DFT results

DFT (PBEsol) predicts that SrBeSbH in P3m1, trigonal has a PBEsol high-frequency refractive index n<sub>∞</sub> of 3.21 and an energy of the lowest phonon connecting the band edges of 9.8 meV.